Compound	System	Method	Remark	Result
a-WO3 with 4.1 OH/nm² (W native oxide model)	reaction C5H13O2Si* + H* → C3H8 + C2H6O2Si* at a full inhibitor layer of trimethoxy(propyl)silane (bound by Si(nPr)(OMe)3 + H* → SiC5H13O2* + CH4O; 2.0 per nm²), slab cell with a surface area of 1.46 nm²	rev-vdW-DF2//r2SCAN+rVV10	r2SCAN+rVV10 missed its lab check on layers' densities and losses; one patch of a glass that a learned potential made	reaction energy (to the adsorbed products) 1.61 eV
OH-terminated amorphous HfO2 (6.7 OH nm⁻²)	reaction [C6H5O3P]H* + Hf(NMe2)4 → [C6H5O3P]Hf(NMe2)3* + HNMe2 (Hf(NMe2)4 = tetrakis(dimethylamido)hafnium) at a full inhibitor layer of phenylphosphonic acid (bound by PhPO3H2 + OH* → PC6H5O3* + H* + H2O; 3.3 per nm²), slab cell with a surface area of 1.19 nm²	r2SCAN+rVV10	not checked against measurements; one patch of a glass that a learned potential made	reaction energy (from the separated reactants to the adsorbed products) -0.72 eV
bare W(110)	reaction [C6H6N]* + Si2Cl6 → Cl* + [C6H6N]Si(SiCl3)Cl2* at a full inhibitor layer of aniline (bound by aniline → C6H6N* + ½ H2; 2.7 per nm²), 1.48 nm² cell	r2SCAN+rVV10	not checked against measurements	reaction energy (from the separated reactants to the adsorbed products) -1.05 eV
amorphous MoO3 with 4.1 OH per nm² (a model of molybdenum's native oxide)	reaction [C2H3O2]* + MoO2Cl2 → Cl* + [C2H3O2]MoO2Cl* at a full inhibitor layer of acetic acid (bound by AcOH + OH* → C2H3O2* + H2O; 4.1 per nm²), less one molecule per cell,, 1.46 nm² cell	HSE06-D3(BJ)//r2SCAN+rVV10	not checked against measurements; a structure isn't fully relaxed; one patch of a glass that a learned potential made; the reference layer relaxed to a lower form	reaction energy (from the separated reactants to the adsorbed products) -1.00 eV